Calculated properties

crystal	symmetry	theory	result
SbI3Cl8	P-1	r2SCAN+rVV10	occupied Cl 3p band centre relative to the VBM -2.49 eV
Pu2H4Se	R-3m	r2SCAN	occupied Se 4p band centre relative to the VBM -2.94 eV